First-principles data

formula  space group  case  theory  remark  result
(100)-oriented Zr2ZnIn surface  #139  4.3 Å thick  r2SCAN+SOC  doubtful: it includes the strain energy of another functional's geometry  surface energy 1.49 J/m2
(010)-oriented V2CuGa surface  #11  4.7 Å thick  DFT (PBEsol)  -  surface energy 2.18 J/m2
InGaWO6  #113  neutral O vacancy (next to 2 In and 1 W), 36-atom supercell, referenced to the pure elements  HSE06 hybrid DFT  doubtful: it includes the strain energy of another functional's geometry  ΔEf 3.76 eV
MnAl  -  slab cut parallel to the (100) plane, about 8 Å thick, orientation given in the ordered crystal's axes, with gallium in place of the outermost aluminum  DFT (PBEsol)  -  nearest-neighbor distance averaged over all atoms 2.573 Å; thickness between the outermost atoms 6.677 Å; shortest interatomic distance between a substituted site and the remainder of the film 2.583 Å
(10-10)-oriented TaAl surface  #194  12.6 Å thick  TM  doubtful: it includes the strain energy of another functional's geometry  surface energy 2.34 J/m2
Sc2Pd2Ag  #127  -  PET-OMAD-S (machine-learned potential)  -  lowest Γ-point phonon frequency excluding acoustic modes (imaginary reported as negative) 68.15 cm-1
Ca8AuBi5  #82  neutral Ca on the Bi site (site 2 of 2), supercell of 28 atoms  DFT (PBEsol)  doubtful: the moment doesn't fit the electron count, so bands are partly filled on this k-mesh  net spin magnetic moment per cell 0.696 Bohr magnetons; largest atomic spin magnetic moment 0.030 Bohr magnetons
Sc4SiPS2  -  slab cut parallel to the (100) plane, ~10 Å thick, outermost Sc replaced by Lu  DFT (PBEsol)  doubtful  electronic density of states near the Fermi level (within about 0.2 eV) 0.258 states/eV per atom
(100)-oriented wurtzite-derived Mg2SbN3 surface  -  5.1 Å thick  r2SCAN meta-GGA  -  calculated direct band gap 1.714 eV
InAl2P2As  #186  substitutional S on the As site, 1 out of 8  r2SCAN meta-GGA  -  calculated largest energy gap near the Fermi level 0.737 eV; calculated energy separation between the highest filled and lowest empty states 0.000 eV
(100)-oriented Cu3InSe4 surface  #121  14.0 Å thick  HISS  -  calculated bandgap energy 0.00 eV
(10-10)-oriented Fe6Ge2P surface  #189  21.8 Å thick  DFT (PBEsol)  -  work function φ 4.72 eV
Fe6ZrGe4  #166  -  r2SCAN meta-GGA  not the ground state  V/N 13.8 Å³/atom
SnTiO3  -  neutral Sn vacancy in a sheet, supercell of 30 atoms  HISS  doubtful  electron affinity (EA) 3.03 eV
(101)-oriented Pt2Ag3 surface  #139  5.5 Å thick  r2SCAN meta-GGA  doubtful  electronic density of states near the Fermi level (within about 0.2 eV) 0.612 states/eV per atom
SrHI  #129  freestanding sheet, 2 ML  HISS  -  electron affinity (EA) 2.21 eV
CeMo2CSi2  #123  neutral Ce vacancy, supercell of 24 atoms  revTPSS  -  electronic density of states near the Fermi level (within about 0.4 eV) 0.844 states/eV per atom
InGa7P2As6  #1  neutral Ga on the P site (site 2 of 2), supercell of 32 atoms  HSE06 hybrid DFT  -  calculated largest energy gap near the Fermi level 0.627 eV; calculated energy separation between the highest filled and lowest empty states 0.000 eV
(110)-oriented L21 ErAg2In surface  -  9.7 Å thick  r2SCAN meta-GGA  -  work function φ 3.68 eV
Cd3HgS4  #115  substitutional Sb on the S site (next to 4 Cd), 1 out of 16  r2SCAN meta-GGA  -  ΔE_sub 2.71 eV
MnS5F  P1  sheet, 2 layers  DFT-LDA  -  total magnetic moment per atom 0.52 μB per atom
(110)-oriented CuGaGe surface  #216  10.2 Å thick  r2SCAN+SOC  -  electronic density of states near the Fermi level (within about 0.2 eV) 0.393 states/eV per atom
Li2TeCl6  #162  -  r2SCAN+D3(BJ)-ATM  -  calculated bandgap energy 2.96 eV
(100)-oriented AuAl surface  #140  13.1 Å thick  r2SCAN+SOC  doubtful: it includes the strain energy of another functional's geometry  surface energy 0.67 J/m2
(010)-oriented Ag2HgGeSe3Te surface  #8  12.6 Å thick  HSE12  -  ionization potential (IP) 6.36 eV
(11-20)-oriented HgP2 surface  #194  4.9 Å thick  HSE06 hybrid DFT  doubtful: this k-mesh is coarse for a metal  ionization potential (IP) 4.87 eV
Co3PtNi2  #141  -  DFT (PBEsol)  -  total magnetic moment per atom 1.14 μB per atom
(11-20)-oriented Co3AgCu3 surface  #160  6.4 Å thick  MS-PBEl  doubtful: it includes the strain energy of another functional's geometry  surface energy 1.63 J/m2
PtPd5GeSi2  Amm2  (010) surface, 22.3 Å film  r2SCAN+SOC  -  work function φ 4.65 eV
Pd4S  P-421c  -  DFT (PBEsol)  -  electronic density of states near the Fermi level (within about 0.4 eV) 0.593 states/eV per atom; shear modulus (VRH average) 47.93 GPa; VRH Young's modulus 132.1 GPa; second-order elastic constant C11 265.6 GPa; second-order elastic constant C12 133.1 GPa; second-order elastic constant C13 147.9 GPa
Ca2Pt3PdSi4  #21  neutral interstitial Pt, 30-atom supercell, referenced to the pure elements  MACE-MPA-0 (machine-learned potential)  -  ΔEf 0.65 eV
MgV4AlC2  #187  -  EV93  -  electronic density of states near the Fermi level (within about 0.2 eV) 0.614 states/eV per atom